DFT results

Crystal & Space group & System & Theory & Remark & Result \\
\hline
CaSn(BO3)2 & R-3 & - & harmonic phonons in HSE06 (as a correction to r2SCAN's) & - & mean phonon frequency by HSE06 536 cm⁻¹; zero-point energy by HSE06 99.7 meV per atom; lowest phonon among the waves that double the cell (negative if imaginary) by HSE06 80 cm⁻¹; highest phonon by HSE06 1416 cm⁻¹ \\
AlVO3 & #148 & - & HSE & - & free path beyond which half of the heat is carried at 300 K by the Boltzmann equation in HSE06 48.0 nm; share of the heat-carrying phonons' scattering that is by four-phonon collisions at 300 K by the Boltzmann equation in HSE06 2.6 % \\
Cu2MoO5 & #12 & - & r2SCAN, with HSE06's ε∞ & - & highest vibration at Γ, with the longitudinal shift 1002 cm⁻¹ \\
CaNi5Si2 & #71 & - & GGA-PBEsol & - & logarithmic mean energy of the phonons that couple 19.4 meV; product of λ and the phonons' mean square energy 158 meV² \\
ScRuZn2 & I4/mmm & (112) surface & r²SCAN & - & work function 4.38 eV \\
BaMg2Al2N4 & #8 & - & r2SCANh & - & net magnetic moment 0.00 μB/atom \\
Cu2ZnSiSe3S & Cm & - & DD-r2SCANH with spin-orbit coupling & - & excess of the least direct gap over the band gap by DD-r2SCANH 0.00 eV \\
Fe2TiSi & #225 & - & r²SCAN & - & shear modulus 171 GPa; Young's modulus 419 GPa \\
Cu2S3 & #43 & - & r2SCAN+rVV10 & - & density 4.08 g/cm³; energy above competing phases 152 meV/atom; cohesive energy 3.59 eV/atom \\
Hf3Sb & #82 & - & r2SCAN, with independent particles & - & film's extinction coefficient k at 365 nm 2.24; film's refractive index n at 365 nm 2.45 \\
kesterite Cu2ZnGeS4 & #82 & - & HSE & - & formation energy -0.59 eV/atom \\
LuYO2(O2) & #8 & - & DD-r2SCANH with spin-orbit coupling & - & excess of the least direct gap over the band gap by DD-r2SCANH 0.15 eV \\
ordered Mg0.75Cd0.25O & #31 & - & r2SCAN+rVV10 & - & bulk modulus 122 GPa \\
Cr3BO6 (100) surface & #62 & - & r²SCAN & - & surface energy 1.82 J/m2 \\
Y2GeP & Cmcm & - & HSE & - & formation energy -1.40 eV/atom \\
CuCdAlS3 & #21 & - & r2SCAN+rVV10 & - & bulk modulus 80 GPa \\
Hf6Zr3N (010) surface & #36 & - & r²SCAN & - & work function 3.70 eV \\
MgZrO3 & #148 & - & HSE & - & formation energy -3.21 eV/atom \\
ScIn3S6 & #141 & - & MPB, on r2SCAN+rVV10 with the gap of HSE06 & - & least pitch of two waveguides at 1550 nm 1579 nm \\
ordered In0.5Al0.5P & #115 & - & HSE & - & formation energy -0.52 eV/atom \\
wolframite-type MnMoO4 & - & - & Boltzmann equation in the hybrid HSE06 & without scattering by spins & ratio of the lattice thermal conductivity in HSE06 at 300 K in the best direction to that in the worst 3.06; lattice thermal conductivity in HSE06 at 300 K in the worst direction 1.56 W/(m K); mean lattice thermal conductivity at 300 K by the Boltzmann equation in HSE06 3.10 W/(m K) \\
MnCr2O8 & #2 & - & r2SCAN+U & - & net magnetic moment 0.00 μB/atom \\
Tm2CdIn5 (201) surface & #55 & - & r²SCAN & - & surface energy 0.86 J/m2 \\
RbLiZnO2 (105) surface & #119 & - & r2SCAN+rVV10 & may be polar & surface energy 0.77 J/m2 \\